one-shot HSE06 on r²SCAN+rVV10 orbitals and geometries run on isolated slab with 2 metal-atom layers built from bulk P21/c HfO2 in the (-111) orientation, in-plane lattice constants optimized, areas taken before relaxation, unpassivated (remark: not checked against measurements) finished: γ_surf (mean of both faces) = 1.03 J/m^2, excess energy over the monoclinic bulk crystal (space group P21/c) = 698.3 meV per cation
r²SCAN on r²SCAN+rVV10 geometries run on isolated slab with 8 metal-atom layers built from bulk P21/c ZrO2 in the (-101) orientation, surface loading of 4 H2O for every 35 Å² of each face (remark: the same calculation in r2SCAN+rVV10 missed its lab check) finished: γ_surf (mean of both faces, relative to the crystal and free H2O at 0 K) = -0.57 J/m^2, average adsorption energy E_ads per H2O molecule, referenced to the clean slab (negative if favourable) = -1.125 eV
HSE06 on r²SCAN+rVV10 geometries run on a free-standing (001) film of 6 cation layers cut from tetragonal (P42/nmc) Hf0.5Zr0.5O2, indexed on a 3.6 × 3.6 × 5.2 Å cell, Hf and Zr in alternate planes, 1×2 cell, bare (remark: not checked against measurements; it may have no barrier to the lower form; only metastable) finished: γ_surf (mean of both faces) = 1.30 J/m^2, excess energy over the monoclinic bulk crystal (space group P21/c) = 470.5 meV per cation, magnitude of the vacuum-level step across the film = 0.00 eV